Computed values

a-Al2O3/a-In3GaZn2O8 interface with a nearby oxygen vacancy (4-coordinated site (all Al) in amorphous Al2O3, 5.2 Å away from interface 1) was studied in hybrid DFT (HSE06) (remark: one site in one model; shallow levels aren't counted; a nearby site is lower; a lower state of another sort isn't counted; a lower structure may be missing), where its equilibrium charge state over the entire bandgap of amorphous In3GaZn2O8 equals 2 e.